carbon, P on a lattice site in a sheet, 3.12% P; r²SCAN; electron affinity χ 4.07 eV
LiBeAs (No. 129), (001) slab, 18.2 Å film; PBE0@PBE; electron affinity χ 1.45 eV
4H-germanium, (0001) slab, 6.7 Å film, hydrogen-capped; PBE; electron affinity χ 4.07 eV
bismuth indate (No. 62), (100) slab, 12.2 Å film; PBEsol; electron affinity χ 4.14 eV
TiSiC2 (No. 156), (11-20) slab, 6.5 Å film; PBE; electron affinity χ 3.40 eV
Ga3AlN3P (No. 8), (010) slab, 8.3 Å film; LDA; electron affinity χ 4.12 eV
MgCd2Te3 (No. 44), (010) slab, 6.9 Å film; PBE+D3; electron affinity χ 3.67 eV
CdZnS2 (P3m1), (11-20) surface, 8.0 Å film; PBE; electron affinity χ 4.03 eV
CdSnS2 (R3m), sheet, 1 layer; r2SCAN+D3(BJ) (remark: doubtful); electron affinity χ 4.52 eV
indium monoselenide, freestanding sheet; PBE0@PBE; electron affinity χ 3.74 eV
wurtzite zinc sulfide, (11-20) slab, 7.6 Å film; HSE06@PBE; electron affinity χ 3.09 eV; vs measured: ZnS (phase not stated): electron affinity = 3.82 eV (300 K)
Ge2Se3S, freestanding sheet; r2SCAN+rVV10; electron affinity χ 5.95 eV
NaCrSe2 (No. 166), (11-20) slab, 7.3 Å film; r²SCAN; electron affinity χ 4.23 eV
1T-SnSSe, freestanding sheet, 3 layers; HSE06@PBE (remark: doubtful); electron affinity χ 4.85 eV
ferric chloride (No. 149), freestanding sheet, 1 layer; PBEsol; electron affinity χ 6.77 eV
WMoS4, neutral W-on-Mo antisite in a sheet, 36-atom cell; PBE; electron affinity χ 4.14 eV
Ge2Bi2Se5 (No. 164), freestanding sheet, 2 layers; LDA; electron affinity χ 5.12 eV
KCl, (110) film, about 11 Å thick; PBE; electron affinity χ 1.48 eV
boron nitride, freestanding sheet; SCAN; electron affinity χ 0.84 eV
orthorhombic cesium lead bromide, (010) slab, 9.1 Å film; r²SCAN; electron affinity χ 2.52 eV
GaAl2PAs2 (No. 156), (11-20) slab, 5.9 Å film; PBEsol; electron affinity χ 5.09 eV
alumina, thin film exposing the (0001) face, about 11 Å thick, with Y for the outermost Al; PBE; electron affinity χ 1.18 eV
potassium hexafluorotitanate (No. 164), (10-10) slab, 19.8 Å film; r²SCAN; electron affinity χ 2.41 eV
GaAl4As5 (No. 44), (100) slab, 8.0 Å film; HSE06@PBE; electron affinity χ 3.92 eV
α-cristobalite SiO2 (P41212), (001) surface, 5.2 Å film; HSE06; electron affinity χ 3.94 eV; vs measured: SiO2 (phase not stated): electron affinity = 0.9 eV
wulfenite (lead molybdate), (001) slab, 9.2 Å film; PBE; electron affinity χ 4.44 eV
Hf3S4Se2, freestanding sheet; PBE; electron affinity χ 5.02 eV
arsenic trioxide (No. 14), freestanding sheet, 2 layers; PBE+D3(BJ); electron affinity χ 2.48 eV
SnO2, (100) film, about 7 Å thick; r2SCAN+rVV10; electron affinity χ 6.47 eV
GaAlB2N4 (Cm), (010) surface, 4.2 Å film; PBE0@PBE; electron affinity χ 3.18 eV
BiSbTe3 (No. 160), freestanding sheet, 1 layer; HSE06@PBE (remark: doubtful); electron affinity χ 4.07 eV
bromargyrite (silver bromide), (001) slab, 5.8 Å film; PBE+D3(BJ); electron affinity χ 4.42 eV; vs measured: AgBr (Fm-3m): electron affinity = 3.5 eV (approximate value)